crystal & system & method & remark & result \\
\hline
low quartz (SiO$_{2}$) & (V$_{O}$–V$_{O}$) defect complex, charge +2, atom: Si with 2 O at 1.57 to 1.59 Å and 1 Si at 2.41 Å, 1.3 Å from the defect & DFT (r2SCAN) & the vacancy's electrons may be shared out unevenly & Bader charge of Si (ground state) 1.81 e; change in the Bader charge of Si (from the perfect crystal) -1.42 e \\
(100)-oriented Si$_{0.5}$Ge$_{0.5}$ in the 2×1 dimer reconstruction with one chemisorbed H at every dimer atom & surface Si atom (bonded to Si and 2 Ge, and to O of the adsorbate; level with the adsorbate-free surface's top heavy atom) beside reacted EtCOOH (turned into C3H7O2 (with H from the slab, on Si)), surface coverage 0.82 nm⁻² & r2SCAN on r2SCAN+rVV10 geometries & one random arrangement of the alloy; other products may be lower & Bader charge of Si (ground state) 1.06 e; Bader charge of Si (with the core hole, counting its charge) 0.19 e \\